1. hydroxylated α-Al2O3(0001) surface with 15.3 bridging OH groups per nm², Al atom (in C2H5Al; bonded to C, and to 3 O of the surface) of the adsorbed product of the step O-H* + O-AlEt2* → (O)2AlEt* + C2H6 (earlier: AlEt3 monomer binds at O-H and loses Et as C2H6), surface concentration Γ = 0.73 nm⁻²: PBEsol ΔSCF on r2SCAN+rVV10 geometries (remark: its lab check passed, but had no case like this; its calibration, in a metal, may not carry over; the product may have lower forms) Al 2p3/2 XPS peak position on a binding-energy scale zeroed at the adsorbate-free surface's vacuum level and calibrated with one measured line 77.18 eV